With PET-OMat-S (machine-learned potential), we obtain for rhombohedral TlBiS2 (space group R-3m) a lowest optical phonon at the zone centre (negative if imaginary) of 37.23 cm⁻¹.
Calculations on ZnMnS2 (space group P3m1) with PBE yield a density of 3.598 g/cm³, a mean distance to the nearest neighbour of 2.386 Å, a lattice constant a of 3.912 Å, a lattice constant c of 12.85 Å and a mean distance from the Zn site to its 4 nearest neighbours of 2.378 Å.
With LDA, we obtain for monoclinic ordered Sn0.75Ge0.25O (space group C2/m) (remark: doubtful: it includes the strain energy of another functional's geometry) a formation energy of -1.38 eV per atom.
Calculations on Mn3Ni3Sn2 (space group Amm2) (+1.2% biaxial strain in the (001) plane) with PBEsol yield a volume of 13.2 Å³ per atom.
Calculations on cubic NiO (biaxially strained by +1.2% in the (001) plane) with PBE (remark: not the ground state; doubtful) yield a density of 6.741 g/cm³, a mean distance to the nearest neighbour of 2.032 Å, a shortest distance from Ni to its first shell of neighbours of 2.032 Å and a strain normal to the (001) plane of -3.320 %. Measurements on unstrained NiO (NaCl type, Fm-3m) find a density of 6.8 g/cm³ (pycnometry).
Calculations on Sn2Ge2SSe3 (space group R-3m) with PBE yield a bulk modulus of 54 GPa.
With PET-OMat-S (machine-learned potential), we obtain for orthorhombic Sc2Sb2SeSTe4 (space group Imm2) a lowest optical phonon at the zone centre (negative if imaginary) of -132.1 cm⁻¹.
With PBE+D3(BJ), we obtain for rhombohedral BiSbSe2Te (space group R3m) a lowest optical phonon at the zone centre (negative if imaginary) of 50.10 cm⁻¹.
Calculations on orthorhombic Hf2Ti7 (space group Amm2) with LDA yield a computed band gap of 0.00 eV.
With LDA, we obtain for cubic PdNi (space group Pm-3m) (remark: doubtful: it includes the strain energy of another functional's geometry) a formation energy of 0.11 eV per atom.
With MACE-MPA-0 (machine-learned potential), we obtain for NaNbO2 (space group R-3m) a formation energy of -2.14 eV per atom.
With r2SCAN, we obtain for tetragonal K2MnCoF6 (space group P4/mmm) (remark: not the ground state) a magnetic moment of 0.78 μB per atom.